DFT results

* interstitial H in amorphous InGaZnO4 of low density (4.75 g/cm³): HISS (remark: a learned potential made the glass; not checked against measurements; some of its traps are shallow in r2SCAN, and may ionise in a larger cell) SD of the (+1/-1) CTL over sites 0.22 eV, standard deviation over sites of the transition level ε(+1/-1), including any exothermic hop at each charge 0.20 eV